GGA-PBE gives orthorhombic Ho3Mn4Au4 (Fmm2) an E_form of -0.19 eV per atom. MACE-MPA-0 (machine-learned potential) predicts that orthorhombic HfZrTi2O8 (Amm2) has an E_form of -3.27 eV per atom. LDA gives SnGe3Se2Te2 (Pm) an E_form of -0.21 eV per atom. PW91 predicts that MgYAuSn (F-43m) (remark: doubtful: it includes the strain energy of another functional's geometry) has an E_form of -0.63 eV per atom. GGA-PBEsol gives CdZnO2 (I41/amd) an E_form of -1.17 eV per atom. vdW-DF-C09 predicts that trigonal SnGeTe4 (P-3m1) has an E_form of -0.09 eV per atom. LAK predicts that rhombohedral SbGaNAs (R3m) (remark: doubtful: it includes the strain energy of another functional's geometry) has an E_form of 0.23 eV per atom. MACE-MPA-0 (machine-learned potential) gives trigonal PbSi7C8 (P3m1) an E_form of 0.01 eV per atom. LDA predicts that trigonal NbMoSeSTe2 (P3m1) (remark: doubtful: it includes the strain energy of another functional's geometry) has an E_form of -0.61 eV per atom. GGA-PBEsol predicts that trigonal MgCd2ZnSe4 (P3m1) has an E_form of -0.73 eV per atom. GGA-PBE gives an isolated sheet of AlVTe4 (remark: doubtful: it includes the strain energy of another functional's geometry) an E_form of -0.24 eV per atom. PET-OMAD-S (machine-learned potential) gives h-ScN an E_form of -1.97 eV per atom. Experimentally, ScN (Fm-3m) has a formation enthalpy of -313.8 kJ/mol, or -1.626 eV/atom (298.15 K).